First-principles data

[PET-OMat-S+D3(BJ) (machine-learned potential)] BiSbSe2Te (space group R3m): lowest optical phonon frequency at Γ (imaginary shown as negative) = 48.19 cm⁻¹
[PET-OMAD-S (machine-learned potential)] Zr2Rh4AlBi (space group R-3m): lowest optical phonon frequency at Γ (imaginary shown as negative) = 63.97 cm⁻¹
[WC] Sb2S3 (antimony trisulfide), sheet: lowest optical phonon frequency at Γ (imaginary shown as negative) = 55.16 cm⁻¹
[GFN1-xTB (tight binding)] W2MoReSe8 (space group Pmm2) (remark: doubtful: it relaxed to a cell whose proportions differ from the given one's by over 8%): lowest optical phonon frequency at Γ (imaginary shown as negative) = 18.70 cm⁻¹
[bond-order (force field)] ZB gallium arsenide, +4.5% uniaxial strain along [110], other dimensions held: lowest optical phonon frequency at Γ (imaginary shown as negative) = 288.2 cm⁻¹
[GFN1-xTB (tight binding)] CSi3 (space group P3m1), +0.5% uniaxial strain along [0001]: lowest optical phonon frequency at Γ (imaginary shown as negative) = 128.9 cm⁻¹
[MACE-MPA-0 (machine-learned potential)] AgMgAsS3 (space group Cc): lowest optical phonon frequency at Γ (imaginary shown as negative) = 42.89 cm⁻¹
[PET-OMAD-S (machine-learned potential)] Lu2In3Ga3 (space group Pmm2): lowest optical phonon frequency at Γ (imaginary shown as negative) = 53.53 cm⁻¹
[PET-OMat-S+D3(BJ) (machine-learned potential)] KLaO2 (space group R-3m), +3.6% biaxial strain in the (10-10) plane, other dimensions held: lowest optical phonon frequency at Γ (imaginary shown as negative) = 70.10 cm⁻¹
[PET-OMAD-S (machine-learned potential)] MgZn2Se3 (space group Immm): lowest optical phonon frequency at Γ (imaginary shown as negative) = 43.65 cm⁻¹
[MACE-MPA-0+D3(BJ) (machine-learned potential)] Cd3MgS2Se2 (space group Cmm2): lowest optical phonon frequency at Γ (imaginary shown as negative) = 37.23 cm⁻¹
[PBE] alpha-sodium manganese dioxide (remark: not the ground state): lowest optical phonon frequency at Γ (imaginary shown as negative) = 148.9 cm⁻¹
[PBEsol] RuNiAl2 (space group P4/mmm), -1.5% uniaxial strain along [100], other dimensions held: lowest optical phonon frequency at Γ (imaginary shown as negative) = 172.4 cm⁻¹
[PBE] KNbO2S (space group P4mm): lowest optical phonon frequency at Γ (imaginary shown as negative) = 58.24 cm⁻¹, average ε_∞ = 4.675, static refractive index n(0) averaged over directions = 2.162
[MACE-MPA-0 (machine-learned potential)] Ti3VGe4Si4 (space group Imm2): lowest optical phonon frequency at Γ (imaginary shown as negative) = 94.43 cm⁻¹
[PBEsol] CaZn2P2 (space group P-3m1), -2% biaxial strain in the (0001) plane: lowest optical phonon frequency at Γ (imaginary shown as negative) = 90.40 cm⁻¹, average ε_∞ = 11.35, static refractive index n(0) averaged over directions = 3.369
[LDA] SnGeO2 (space group P4/nmm), -3% biaxial strain in the (001) plane: lowest optical phonon frequency at Γ (imaginary shown as negative) = 60.54 cm⁻¹
[SevenNet-l3i5+D3(BJ) (machine-learned potential)] In4TeSe2S (space group P3m1): lowest optical phonon frequency at Γ (imaginary shown as negative) = 15.79 cm⁻¹
[SevenNet-0 (machine-learned potential)] Sr4RuIrO8 (space group C2/m): lowest optical phonon frequency at Γ (imaginary shown as negative) = 39.51 cm⁻¹
[GFN1-xTB (tight binding)] SiSn (space group F-43m), +2% uniaxial strain along [111], other dimensions held: lowest optical phonon frequency at Γ (imaginary shown as negative) = 349.8 cm⁻¹
[CHGNet 0.3.0 (machine-learned potential)] hexagonal tungsten mononitride (space group P-6m2), -1.5% biaxial strain in the (11-20) plane: lowest optical phonon frequency at Γ (imaginary shown as negative) = 255.6 cm⁻¹
[WC] Sr2PdO3 (space group Immm), -1% uniaxial strain along [001]: lowest optical phonon frequency at Γ (imaginary shown as negative) = -119.3 cm⁻¹
[PBE] WMoIrPt (space group Pmm2): lowest optical phonon frequency at Γ (imaginary shown as negative) = 104.0 cm⁻¹
[revPBE] PbCaO2 (space group Pmma): lowest optical phonon frequency at Γ (imaginary shown as negative) = 73.30 cm⁻¹